{"formula": "BaBiBr6Tl", "sg": "P-31c", "xc": "r2SCAN+rVV10", "EFG tensor eigenvalue V_zz for Bi [×10²¹ V/m²]": 1.11, "Bi quadrupolar asymmetry parameter η_Q": 0.00, "unsigned quadrupole coupling constant (QCC) of Bi [MHz]": 11.4, "highest nuclear quadrupole resonance frequency of bismuth [MHz]": 1.89, "EFG tensor eigenvalue V_zz for Br [×10²¹ V/m²]": 21.3, "Br quadrupolar asymmetry parameter η_Q": 0.42}
{"formula": "Cr2O12Se4Sr", "sg": "P2/m", "xc": "r2SCAN+U", "splitting between the top valence band and the next same-spin band [eV]": 0.00}
{"formula": "IrPt3Sc2Sn4", "sg": "P-4m2", "xc": "DFT-r2SCAN", "Sc 3d PDOS per atom integrated over occupied states": 1.7, "barycentre of the filled part of the Sc 3d band referenced to the Fermi energy [eV]": -1.74, "Pt 5d PDOS per atom integrated over occupied states": 9.1, "barycentre of the filled part of the Pt 5d band referenced to the Fermi energy [eV]": -3.83, "Ir 5d PDOS per atom integrated over occupied states": 8.2, "barycentre of the filled part of the Ir 5d band referenced to the Fermi energy [eV]": -2.90}
{"formula": "Ba4O12SrU3", "sg": "C2", "xc": "r2SCAN+U", "distance between the nearest uranium and oxygen atoms [Å]": 2.06, "distance between the nearest strontium and oxygen atoms [Å]": 2.42, "distance between the nearest barium and oxygen atoms [Å]": 2.66}